Computed values

Q: What does DD-PBE0 on HSE06 geometries give for a Ti_Zr-N_O pair in m-zirconia (charge 0, spin 1/2, on the O site with 3 Zr at a mean 2.09 Å, about C1 symmetry, nucleus: Zr with 6 O at 2.03 to 2.28 Å and 1 N at 2.24 Å, 2.24 Å from the atom with the most spin) (remark: hardly checked against measurements for such a metal; this charge is never the stable one; the isotropic part is numerically unsure by about 3 MHz; the isotropic part lacks core polarization)?
A: The isotropic ⁹¹Zr hyperfine coupling a is 7.82 MHz.

Q: What does r²SCAN on HSE06 geometries give for an Al_Hf-Al_Hf pair in ordered Hf0.5Zr0.5O2 (Pc) (polar orthorhombic phase, Hf and Zr in alternate (001) planes, charge -1, spin 1/2, about C1 symmetry, nucleus: Zr with 7 O at 2.03 to 2.33 Å, 2.22 Å from the atom with the most spin) (remark: this charge is never the stable one; the isotropic part is numerically unsure by about 3 MHz; the isotropic part lacks core polarization; in a test radical the isotropic part was over 25% off the all-electron value)?
A: The isotropic ⁹¹Zr hyperfine coupling a is 5.05 MHz.